cubic perovskite barium titanium oxide; DFT-r2SCAN; formation energy per atom: -3.45 eV per atom [observed: BaTiO3 (P4mm): formation enthalpy -1659.8 kJ/mol (298 K)]